{"formula": "Nb6Cr7", "sg": "No. 166", "xc": "HSE06", "D(E) averaged from about 0.4 eV below to about 0.4 eV above EF [states/eV per atom]": 0.653}
{"formula": "Ti3Si", "sg": "No. 63", "case": "silicon-site bismuth (Bi_Si), 1 in 8", "xc": "PBEsol", "D(E) averaged from about 0.4 eV below to about 0.4 eV above EF [states/eV per atom]": 1.098}